Calculated properties

An O atom (bonded to 3 In and 1 Ga; 3.69 Å from the defect) at interstitial H (charge +1; as a hydroxyl; nearest metals In at 2.4 Å, In at 2.6 Å, Ga at 3.0 Å, In at 3.1 Å and In at 3.3 Å) in amorphous oxide with a metal composition of In:Ga:Zn = 3:2:1 was studied in r2SCAN meta-GGA (remark: such values missed their lab check; a learned potential made the glass), where its C_Q(¹⁷O) equals 2.45 MHz and its quadrupole asymmetry parameter η equals 0.76.